First-principles data

the reaction MoO2(acac)2(g) + 1/6 O3(g) → Mo(s) + 7/2 CH3CHO(g) + 3 CO(g), acac: acetylacetonate by ωB97M-V with measured sublimation enthalpies (remark: this method missed its lab check) => ΔH_298K for the reaction 2.35 eV
Ru(PF₃)₅(g) + 15 H₂(g) → Ru(s) + 5 PH₃(g) + 15 HF(g) by ωB97M-V with measured sublimation enthalpies (remark: this method missed its lab check) => ΔH_298K for the reaction 9.56 eV
reaction 1/2 [RhCl(PF3)2]2(g) + 1/3 NH3(g) → Rh(s) + 2 PF3(g) + 1/6 N2(g) + HCl(g) by ωB97M-V with measured sublimation enthalpies (remark: this method missed its lab check) => ΔH_298K for the reaction 0.76 eV
the reaction Ir(C2H4)2(acac)(g) + 1/6 Zn(C2H5)2(g) → Ir(s) + 1/6 Zn(g) + 2 C2H4(g) + 11/6 C2H2(g) + 2 CO(g) + 5/2 H2(g), acac: acetylacetonate by ωB97M(2) with measured sublimation enthalpies (remark: the same calculation in ωB97M-V missed its lab check) => ΔH_298K for the reaction 6.61 eV
reaction TaCp(CO)4(g) + 3/2 [AlI3]2(g) + 5 H2(g) → Al3Ta(s) + CpH(g) + 4 CO(g) + 9 HI(g) by ωB97M-V with measured sublimation enthalpies and rev-vdW-DF2's formation energy of the solid (remark: this method missed its lab check) => ΔH_298K for the reaction 10.80 eV
reaction RhCp(CO)2(g) + SiHCl3(g) + 3/2 H2(g) → RhSi(s) + CpH(g) + 2 CO(g) + 3 HCl(g) by ωB97M(2) with measured sublimation enthalpies and rev-vdW-DF2's formation energy of the solid (remark: the same calculation in ωB97M-V missed its lab check) => ΔH_298K for the reaction 1.63 eV
reaction Sc(MeCp)3(g) + 3 [Al(CH3)2Cl]2(g) → Al3Sc(s) + 3 Al(CH3)Cl2(g) + 9/2 cyclo[C(CH2)CHCHCHCH](g) + 21/2 H2(g) by ωB97M(2) with measured sublimation enthalpies and rev-vdW-DF2's formation energy of the solid (remark: the same calculation in ωB97M-V missed its lab check) => ΔH_298K for the reaction 15.62 eV
the reaction Mo(CO)6(g) + 2 SiH4(g) → MoSi2(s) + 6 CO(g) + 4 H2(g) by ωB97M(2) with measured sublimation enthalpies and rev-vdW-DF2's formation energy of the solid (remark: the same calculation in ωB97M-V missed its lab check) => ΔH_298K for the reaction 1.26 eV
reaction Co(EtCp)2(g) + AlI3(g) + 5 H2(g) → CoAl(s) + 7 C2H4(g) + 3/2 I2(g) by ωB97M(2) with measured sublimation enthalpies and rev-vdW-DF2's formation energy of the solid (remark: the same calculation in ωB97M-V missed its lab check) => ΔH_298K for the reaction 5.32 eV
reaction TaBr5(g) + 9 SiH3Cl(g) → TaSi2(s) + 5/2 SiBr2(g) + 9/2 SiCl2(g) + 27/2 H2(g) by CCSD(T) with measured sublimation enthalpies and rev-vdW-DF2's formation energy of the solid => ΔH_298K for the reaction 8.10 eV
reaction Co(iPr-dad)2(g) + 2 SiH4(g) → CoSi2(s) + 4 CH3CHCH2(g) + 4 HCN(g) + 6 H2(g), iPr-dad: 1,4-diisopropyl-1,4-diazabutadiene by ωB97M-V with measured sublimation enthalpies and rev-vdW-DF2's formation energy of the solid (remark: this method missed its lab check) => ΔH_298K for the reaction 4.82 eV
the reaction Ir(acac)(CO)2(g) + Al(C2H5)3(g) → IrAl(s) + CH3C(O)CHCCH2(g) + 3 C2H4(g) + 2 CO(g) + H2(g) + H2O(g), acac: acetylacetonate by ωB97M-V with measured sublimation enthalpies and rev-vdW-DF2's formation energy of the solid (remark: this method missed its lab check) => ΔH_298K for the reaction 2.89 eV
reaction Ru(EtCp)2(g) + SiHCl3(g) → RuSi(s) + 2 cyclo[C(CHCH3)CHCHCHCH](g) + 3 HCl(g) by ωB97M(2) with measured sublimation enthalpies and rev-vdW-DF2's formation energy of the solid (remark: the same calculation in ωB97M-V missed its lab check) => ΔH_298K for the reaction 4.25 eV
reaction WOCl4(g) + 5 SiH4(g) → WSi2(s) + 2 SiCl2(g) + SiO(g) + 10 H2(g) by ωB97M-V with measured sublimation enthalpies and rev-vdW-DF2's formation energy of the solid (remark: this method missed its lab check) => ΔH_298K for the reaction -0.17 eV
reaction 5 MoI4(g) + 38/3 SiH3Cl(g) → Mo5Si3(s) + 20/3 SiClI3(g) + 3 SiCl2(g) + 19 H2(g) by CCSD(T) with measured sublimation enthalpies and rev-vdW-DF2's formation energy of the solid => ΔH_298K for the reaction -11.92 eV
reaction Ti(N(CH3)2)2Cl2(g) + 11/3 Al(C2H5)3(g) → Al3Ti(s) + 2/3 AlCl3(g) + 2 CH3NCH2(g) + 11 C2H4(g) + 13/2 H2(g) by ωB97M(2) with measured sublimation enthalpies and rev-vdW-DF2's formation energy of the solid (remark: the same calculation in ωB97M-V missed its lab check) => ΔH_298K for the reaction 11.02 eV
reaction Ti(CH3CH(CH3)O)4(g) + 1/2 [AlCl3]2(g) + 7/2 H2(g) → TiAl(s) + 4 CH3CH(CH3)OH(g) + 3 HCl(g) by ωB97M(2) with measured sublimation enthalpies and rev-vdW-DF2's formation energy of the solid (remark: the same calculation in ωB97M-V missed its lab check) => ΔH_298K for the reaction 6.95 eV
reaction Ni(dmap)2(g) + 4 SiH2I2(g) → NiSi2(s) + 2 CH3N(CH3)CH2C(CH3)O(g) + 2 SiI4(g) + 5 H2(g), dmap: 1-dimethylamino-2-propoxide by CCSD(T) with measured sublimation enthalpies and rev-vdW-DF2's formation energy of the solid => ΔH_298K for the reaction -0.10 eV
the reaction 3 Rh(CH2CHCH2)(CO)2(g) + 4 SiH3CH3(g) → Rh3Si4(s) + 13/3 CH3CHCH2(g) + 6 CO(g) + 13/2 H2(g) by ωB97M(2) with measured sublimation enthalpies and rev-vdW-DF2's formation energy of the solid (remark: the same calculation in ωB97M-V missed its lab check) => ΔH_298K for the reaction -2.34 eV
the reaction Nb(N(CH3)2)5(g) + 2 SiH4(g) → NbSi2(s) + 5 HCN(g) + 13/2 H2(g) + 5 CH4(g) by CCSD(T) with measured sublimation enthalpies and rev-vdW-DF2's formation energy of the solid => ΔH_298K for the reaction 2.00 eV
reaction 2 Ni(EtCp)2(g) + 1/2 Si2Cl6(g) + 7/2 H2(g) → Ni2Si(s) + 4 EtCpH(g) + 3 HCl(g), EtCpH: 1-ethylcyclopentadiene by ωB97M-V with measured sublimation enthalpies and rev-vdW-DF2's formation energy of the solid (remark: this method missed its lab check) => ΔH_298K for the reaction -1.01 eV
reaction Cu(hfac)2(g) + 2 [AlI3]2(g) + 4 H2(g) → CuAl2(s) + 2 Al(hfac)I2(g) + 8 HI(g), hfac: hexafluoroacetylacetonate by ωB97M(2) with measured sublimation enthalpies and rev-vdW-DF2's formation energy of the solid (remark: the same calculation in ωB97M-V missed its lab check) => ΔH_298K for the reaction 4.49 eV
reaction IrCl(CO)3(g) + SiHCl3(g) + 3/2 H2(g) → IrSi(s) + 3 CO(g) + 4 HCl(g) by ωB97M(2) with measured sublimation enthalpies and rev-vdW-DF2's formation energy of the solid (remark: the same calculation in ωB97M-V missed its lab check) => ΔH_298K for the reaction 2.67 eV